Computed values

Q: What does r2SCAN+rVV10 give for Cu3SeS5 (Cm) (anion: S)?
A: The energy change on hydrolysis to give H2S is 0.38 eV per H₂O.

Q: What does r2SCAN give for Li5Zn6Sc3S13 (P3m1) (anion: S)?
A: The energy change on hydrolysis to give H2S is -0.54 eV per H₂O.

Task: estimate the r2SCAN result for Rb2Cu4TeS3 (P4/mmm) (anion: S).
Answer: energy change on hydrolysis to give H2S 0.21 eV per H₂O